Calculated properties

When Ba4F4BrClI2 (I4mm) is calculated with HSEsol (remark: doubtful: it includes the strain energy of another functional's geometry), the energy of mixing from Ba2F2BrI and Ba2F2ClI in the P4mm structure is 1.085 meV/atom.